When a free-standing 1.93 nm thick (111) film of TaC (space group Fm-3m) (15 atomic layers, both faces Ta-terminated, 300 K, current along [1-21]) is calculated with PBEsol on rescaled r2SCAN geometries (remark: not checked against measurements), the ballistic conductance per unit width is 13.9 G₀/nm, the G$_{ballistic}$/A is 0.558 ×10¹⁵ S/m², the bulk-normalized ballistic conductance per area is 0.500 and the conductivity ratio σ/σ$_{bulk}$ assuming equal, constant relaxation times is 0.274.

When a freestanding (11-20) thin film (t = 0.68 nm) of hexagonal Ru (space group P6$_{3}$/mmc, #194) (5 atomic layers, with 5 Cl atoms/nm² adsorbed in an ordered layer on the top face, 300 K, current along [1-100]) is calculated with r²SCAN (remark: not checked against measurements; magnetic here, unlike the bulk, perhaps spuriously; functionals differ widely on its moments), the width-normalised ballistic conductance for a chemical potential shift of -0.2 eV is 5.92 G₀/nm, the width-normalised ballistic conductance for a chemical potential shift of -0.1 eV is 6.16 G₀/nm, the width-normalised ballistic conductance for a chemical potential shift of +0.1 eV is 5.12 G₀/nm and the width-normalised ballistic conductance for a chemical potential shift of +0.2 eV is 4.89 G₀/nm.

When a freestanding (112) thin film (t = 0.94 nm) of tetragonal Al$_{3}$Hf intermetallic (space group I4/mmm, #139) (D022 structure, 4 atomic layers, 300 K, current along [11-1]) is calculated with PBEsol on rescaled r2SCAN geometries (remark: not checked against measurements), the width-normalised ballistic conductance for a chemical potential shift of -0.2 eV is 4.55 G₀/nm, the width-normalised ballistic conductance for a chemical potential shift of -0.1 eV is 5.94 G₀/nm, the width-normalised ballistic conductance for a chemical potential shift of +0.1 eV is 4.44 G₀/nm and the width-normalised ballistic conductance for a chemical potential shift of +0.2 eV is 4.21 G₀/nm.

We ran r²SCAN on a freestanding (111) thin film (t = 1.19 nm) of cubic Au (space group Fm-3m, #225) (5 atomic layers, with 6.8 H atoms/nm² adsorbed in an ordered layer on the top face, 300 K, current along [10-1]) (remark: not checked against measurements; the adsorbed layer is unstable against desorbing as molecules) and found that its ballistic conductance per unit width is 9.93 G₀/nm, its G$_{ballistic}$/A is 0.646 ×10¹⁵ S/m², its bulk-normalized ballistic conductance per area is 0.716, its conductivity ratio σ/σ$_{bulk}$ assuming equal, constant relaxation times is 0.556 and its ballistic conductance ratio G/G$_{clean}$ (same crystallographic direction) is 0.691.

When a free-standing 1.73 nm thick (100) film of NbAs (space group I41md) (10 atomic layers, 300 K, current along [010]) is calculated with PBEsol + non-self-consistent spin-orbit coupling on rescaled r2SCAN geometries (remark: not checked against measurements; functionals differ widely on its moments; very sensitive to the Fermi level), the ballistic conductance per unit width is 3.97 G₀/nm, the G$_{ballistic}$/A is 0.179 ×10¹⁵ S/m², the bulk-normalized ballistic conductance per area is 3.85 and the conductivity ratio σ/σ$_{bulk}$ assuming equal, constant relaxation times is 1.53.

We ran r²SCAN on a freestanding (100) thin film (t = 1.28 nm) of orthorhombic NiSi (nickel silicide) (space group Pnma, #62) (20 atomic layers, both faces Si-terminated and cut 0.87 Å above the next Ni layer, with 5.4 Cl atoms/nm² adsorbed in an ordered layer on the top face, 300 K, current along [001]) (remark: not checked against measurements) and found that its width-normalised ballistic conductance for a chemical potential shift of -0.2 eV is 5.57 G₀/nm, its width-normalised ballistic conductance for a chemical potential shift of -0.1 eV is 5.02 G₀/nm, its width-normalised ballistic conductance for a chemical potential shift of +0.1 eV is 5.39 G₀/nm and its width-normalised ballistic conductance for a chemical potential shift of +0.2 eV is 6.40 G₀/nm.

We ran PBEsol on rescaled r2SCAN geometries on a freestanding (101) thin film (t = 1.27 nm) of tetragonal Os$_{2}$Al$_{3}$ intermetallic (space group I4/mmm, #139) (21 atomic layers, both faces Al-terminated and cut 0.59 Å above the next Al layer, 300 K, current along [010]) (remark: not checked against measurements; functionals differ widely on its moments) and found that its width-normalised ballistic conductance for a chemical potential shift of -0.2 eV is 7.75 G₀/nm, its width-normalised ballistic conductance for a chemical potential shift of -0.1 eV is 9.65 G₀/nm, its width-normalised ballistic conductance for a chemical potential shift of +0.1 eV is 8.01 G₀/nm and its width-normalised ballistic conductance for a chemical potential shift of +0.2 eV is 6.39 G₀/nm.

We ran r²SCAN on a freestanding (010) thin film (t = 0.46 nm) of orthorhombic RhSi (rhodium silicide) (space group Pnma, #62) (3 atomic layers, 300 K, current along [001]) (remark: not checked against measurements; magnetic here, unlike the bulk, perhaps spuriously; functionals differ widely on its moments) and found that its width-normalised ballistic conductance for a chemical potential shift of -0.2 eV is 3.58 G₀/nm, its width-normalised ballistic conductance for a chemical potential shift of -0.1 eV is 3.18 G₀/nm, its width-normalised ballistic conductance for a chemical potential shift of +0.1 eV is 3.04 G₀/nm and its width-normalised ballistic conductance for a chemical potential shift of +0.2 eV is 2.59 G₀/nm.

We ran r²SCAN on a freestanding (11-20) thin film (t = 0.65 nm) of hexagonal MoP (molybdenum phosphide) (space group P-6m2, #187) (4 atomic layers, with 5.6 H atoms/nm² adsorbed in an ordered layer on the top face, 300 K, current along [1-100]) (remark: not checked against measurements; magnetic here, unlike the bulk, perhaps spuriously; functionals differ widely on its moments) and found that its ballistic conductance per unit width is 2.49 G₀/nm, its G$_{ballistic}$/A is 0.298 ×10¹⁵ S/m², its bulk-normalized ballistic conductance per area is 0.503, its conductivity ratio σ/σ$_{bulk}$ assuming equal, constant relaxation times is 0.190, its percentage of ballistic conductance carried by majority-spin electrons is 52 % and its ballistic conductance ratio G/G$_{clean}$ (same crystallographic direction) is 0.972.

We ran PBEsol + non-self-consistent spin-orbit coupling on rescaled r2SCAN geometries on a free-standing 0.68 nm thick (100) film of HfN (space group Fm-3m) (3 atomic layers, 300 K, current along [011]) (remark: not checked against measurements) and found that its width-normalised ballistic conductance for a chemical potential shift of -0.2 eV is 6.83 G₀/nm, its width-normalised ballistic conductance for a chemical potential shift of -0.1 eV is 7.41 G₀/nm, its width-normalised ballistic conductance for a chemical potential shift of +0.1 eV is 8.07 G₀/nm and its width-normalised ballistic conductance for a chemical potential shift of +0.2 eV is 8.35 G₀/nm.

We ran PBEsol + non-self-consistent spin-orbit coupling on rescaled r2SCAN geometries on a free-standing 0.48 nm thick (10-10) film of Re (space group P63/mmc) (4 atomic layers, both faces Re-terminated and cut 0.80 Å above the next layer, 300 K, current along [1-210]) (remark: not checked against measurements) and found that its width-normalised ballistic conductance for a chemical potential shift of -0.2 eV is 7.77 G₀/nm, its width-normalised ballistic conductance for a chemical potential shift of -0.1 eV is 7.53 G₀/nm, its width-normalised ballistic conductance for a chemical potential shift of +0.1 eV is 8.05 G₀/nm and its width-normalised ballistic conductance for a chemical potential shift of +0.2 eV is 8.50 G₀/nm.

We ran r²SCAN on a freestanding (100) thin film (t = 1.76 nm) of cubic Nb$_{3}$Al intermetallic (space group Pm-3n, #223) (13 atomic layers, both faces Al/Nb-terminated, 300 K, current along the less conductive in-plane <100> axis) (remark: not checked against measurements; magnetic here, unlike the bulk, perhaps spuriously; functionals differ widely on its moments) and found that its width-normalised ballistic conductance for a chemical potential shift of -0.2 eV is 10.1 G₀/nm, its width-normalised ballistic conductance for a chemical potential shift of -0.1 eV is 9.06 G₀/nm, its width-normalised ballistic conductance for a chemical potential shift of +0.1 eV is 8.78 G₀/nm and its width-normalised ballistic conductance for a chemical potential shift of +0.2 eV is 9.07 G₀/nm.

We ran PBEsol + non-self-consistent spin-orbit coupling on rescaled r2SCAN geometries on a freestanding (0001) thin film (t = 1.08 nm) of hexagonal Os (space group P6$_{3}$/mmc, #194) (5 atomic layers, with 7.7 O atoms/nm² adsorbed in an ordered layer on the top face, 300 K, current along [11-20]) (remark: not checked against measurements) and found that its ballistic conductance per unit width is 14.0 G₀/nm, its G$_{ballistic}$/A is 1.01 ×10¹⁵ S/m², its bulk-normalized ballistic conductance per area is 0.893, its conductivity ratio σ/σ$_{bulk}$ assuming equal, constant relaxation times is 0.591 and its ballistic conductance ratio G/G$_{clean}$ (same crystallographic direction) is 0.669.

When a freestanding (112) thin film (t = 0.2 nm) of tetragonal Pt$_{2}$Si (platinum silicide) (space group I4/mmm, #139) (1 atomic layer, 300 K, current along [11-1]) is calculated with PBEsol + non-self-consistent spin-orbit coupling on rescaled r2SCAN geometries (remark: not checked against measurements), the width-normalised ballistic conductance for a chemical potential shift of -0.2 eV is 2.28 G₀/nm, the width-normalised ballistic conductance for a chemical potential shift of -0.1 eV is 2.50 G₀/nm, the width-normalised ballistic conductance for a chemical potential shift of +0.1 eV is 2.86 G₀/nm and the width-normalised ballistic conductance for a chemical potential shift of +0.2 eV is 3.16 G₀/nm.

We ran r²SCAN on a free-standing 0.67 nm thick (100) film of NbP (space group I41md) (4 atomic layers, with 2.6 H atoms/nm² adsorbed in an ordered layer on the top face, 300 K, current along [001]) (remark: not checked against measurements) and found that its ballistic conductance per unit width is 2.57 G₀/nm, its G$_{ballistic}$/A is 0.297 ×10¹⁵ S/m², its bulk-normalized ballistic conductance per area is 11.8, its conductivity ratio σ/σ$_{bulk}$ assuming equal, constant relaxation times is 11.9 and its ballistic conductance ratio G/G$_{clean}$ (same crystallographic direction) is 1.08.

We ran PBEsol on rescaled r2SCAN geometries on a freestanding (0001) thin film (t = 0.72 nm) of hexagonal TaN (tantalum nitride) (space group P-6m2, #187) (5 atomic layers, both faces Ta-terminated, with 6.7 H atoms/nm² adsorbed in an ordered layer on the top face, 300 K, current along [1-100]) (remark: not checked against measurements; functionals differ widely on its moments) and found that its ballistic conductance per unit width is 4.76 G₀/nm, its G$_{ballistic}$/A is 0.513 ×10¹⁵ S/m², its bulk-normalized ballistic conductance per area is 11.1, its conductivity ratio σ/σ$_{bulk}$ assuming equal, constant relaxation times is 9.97 and its ballistic conductance ratio G/G$_{clean}$ (same crystallographic direction) is 0.581.

When a freestanding (111) thin film (t = 3.95 nm) of cubic Rh (space group Fm-3m, #225) (18 atomic layers, 300 K, current along [1-21]) is calculated with PBEsol + non-self-consistent spin-orbit coupling on rescaled r2SCAN geometries (remark: not checked against measurements; functionals differ widely on its moments), the width-normalised ballistic conductance for a chemical potential shift of -0.2 eV is 93.8 G₀/nm, the width-normalised ballistic conductance for a chemical potential shift of -0.1 eV is 91.1 G₀/nm, the width-normalised ballistic conductance for a chemical potential shift of +0.1 eV is 91.2 G₀/nm and the width-normalised ballistic conductance for a chemical potential shift of +0.2 eV is 92.2 G₀/nm.

When a freestanding (010) thin film (t = 1.24 nm) of orthorhombic TiSi$_{2}$ (titanium silicide) (space group Fddd, #70) (with a the shortest axis and c the longest, 18 atomic layers, both faces Si-terminated and cut 0.72 Å above the next Ti layer, with 4.9 N atoms/nm² adsorbed in an ordered layer on the top face, 300 K, current along [100]) is calculated with PBEsol on rescaled r2SCAN geometries (remark: not checked against measurements; partly reconstructed from the ideal cut), the ballistic conductance per unit width is 6.93 G₀/nm, the G$_{ballistic}$/A is 0.437 ×10¹⁵ S/m², the bulk-normalized ballistic conductance per area is 0.650, the conductivity ratio σ/σ$_{bulk}$ assuming equal, constant relaxation times is 0.432 and the ballistic conductance ratio G/G$_{clean}$ (same crystallographic direction) is 0.740.

We ran PBEsol on rescaled r2SCAN geometries on a freestanding (110) thin film (t = 1.06 nm) of cubic AuAl$_{2}$ intermetallic (space group Fm-3m, #225) (5 atomic layers, 300 K, current along [1-10]) (remark: not checked against measurements) and found that its width-normalised ballistic conductance for a chemical potential shift of -0.2 eV is 10.3 G₀/nm, its width-normalised ballistic conductance for a chemical potential shift of -0.1 eV is 10.3 G₀/nm, its width-normalised ballistic conductance for a chemical potential shift of +0.1 eV is 8.63 G₀/nm and its width-normalised ballistic conductance for a chemical potential shift of +0.2 eV is 8.31 G₀/nm.

When a freestanding (10-11) thin film (t = 0.45 nm) of hexagonal Ti (space group P6$_{3}$/mmc, #194) (4 atomic layers, both faces Ti-terminated and cut 0.37 Å above the next layer, 300 K, current along [11-2-3]) is calculated with PBEsol on rescaled r2SCAN geometries (remark: not checked against measurements; very sensitive to the Fermi level), the ballistic conductance per unit width is 1.86 G₀/nm, the G$_{ballistic}$/A is 0.327 ×10¹⁵ S/m², the bulk-normalized ballistic conductance per area is 0.458, the conductivity ratio σ/σ$_{bulk}$ assuming equal, constant relaxation times is 0.414 and the max(G$_{up}$, G$_{down}$)/G$_{total}$ in the ballistic limit is 50 %.

When a freestanding (100) thin film (t = 1.26 nm) of orthorhombic Cu$_{3}$Al intermetallic (space group Pmmn, #59) (with the a axis shorter than b, 6 atomic layers, 300 K, current along [001]) is calculated with PBEsol on rescaled r2SCAN geometries (remark: not checked against measurements), the width-normalised ballistic conductance for a chemical potential shift of -0.2 eV is 12.7 G₀/nm, the width-normalised ballistic conductance for a chemical potential shift of -0.1 eV is 13.2 G₀/nm, the width-normalised ballistic conductance for a chemical potential shift of +0.1 eV is 14.7 G₀/nm and the width-normalised ballistic conductance for a chemical potential shift of +0.2 eV is 14.2 G₀/nm.

When a freestanding (100) thin film (t = 0.69 nm) of cubic Ni (space group Fm-3m, #225) (4 atomic layers, 300 K, current along [001]) is calculated with r2SCAN on rescaled PBEsol geometries (remark: not checked against measurements), the ballistic conductance per unit width is 13.8 G₀/nm, the G$_{ballistic}$/A is 1.54 ×10¹⁵ S/m², the bulk-normalized ballistic conductance per area is 0.915, the conductivity ratio σ/σ$_{bulk}$ assuming equal, constant relaxation times is 0.918 and the percentage of ballistic conductance carried by majority-spin electrons is 34 %.

When a freestanding (111) thin film (t = 0.71 nm) of cubic Ag (space group Fm-3m, #225) (3 atomic layers, with 6.9 H atoms/nm² adsorbed in an ordered layer on the top face, 300 K, current along [10-1]) is calculated with RPBE on rescaled r2SCAN geometries (remark: not checked against measurements), the width-normalised ballistic conductance for a chemical potential shift of -0.2 eV is 4.71 G₀/nm, the width-normalised ballistic conductance for a chemical potential shift of -0.1 eV is 4.63 G₀/nm, the width-normalised ballistic conductance for a chemical potential shift of +0.1 eV is 4.80 G₀/nm and the width-normalised ballistic conductance for a chemical potential shift of +0.2 eV is 5.37 G₀/nm.

When a freestanding (0001) thin film (t = 0.9 nm) of hexagonal Pd$_{2}$Si (palladium silicide) (space group P-62m, #189) (5 atomic layers, both faces Pd/Si-terminated and cut 1.75 Å above the next Pd/Si layer, 300 K, current along [11-20]) is calculated with r²SCAN (remark: not checked against measurements), the width-normalised ballistic conductance for a chemical potential shift of +0.2 eV is 4.77 G₀/nm.